Calculated properties

orthorhombic CoPt₂Cu in #47 by r²SCAN with spin–orbit coupling → magnetic anisotropy constant 2.72 MJ/m³, magnetic anisotropy energy 0.91 meV per magnetic atom, magnetic anisotropy field 12 T, magnetic hardness parameter 3.14, bound on the energy product 69 kJ/m³
Mg2Co3P in P63/mmc by r²SCAN with spin–orbit coupling → magnetic anisotropy constant 1.00 MJ/m³, magnetic anisotropy energy 0.16 meV per magnetic atom
La2MnAu3Ge4 in P-4m2 by r²SCAN with spin–orbit coupling → magnetic anisotropy constant -0.89 MJ/m³, magnetic anisotropy energy -1.2 meV per magnetic atom
triclinic Fe₂Co₅ in #2 by r²SCAN with spin–orbit coupling → magnetic anisotropy constant 0.24 MJ/m³, magnetic anisotropy energy 0.017 meV per magnetic atom, magnetic anisotropy field 0.27 T, magnetic hardness parameter 0.24, bound on the energy product 423 kJ/m³
MnCo5Zn2 in I4/mmm by r²SCAN with spin–orbit coupling → magnetic anisotropy constant -0.96 MJ/m³, magnetic anisotropy energy -0.093 meV per magnetic atom
tetragonal MnNiPt₆ in #123 by r²SCAN with spin–orbit coupling → magnetic anisotropy constant 0.71 MJ/m³, magnetic anisotropy energy 0.26 meV per magnetic atom
tetragonal FeNi₅Al₄ in #123 by r²SCAN with spin–orbit coupling → magnetic anisotropy constant -0.24 MJ/m³, magnetic anisotropy energy -0.18 meV per magnetic atom
monoclinic CoNi₅Pt₂ in #12 by r²SCAN with spin–orbit coupling → magnetic anisotropy constant 2.93 MJ/m³, magnetic anisotropy energy 0.29 meV per magnetic atom, magnetic anisotropy field 9.0 T, magnetic hardness parameter 2.33, bound on the energy product 135 kJ/m³